{"compound": "Pt3Al", "space_group": "Pm-3m", "method": "DFT-LDA", "remark": "doubtful: it includes the strain energy of another functional's geometry", "energy relative to the P4/mbm structure [meV/atom]": 9.52}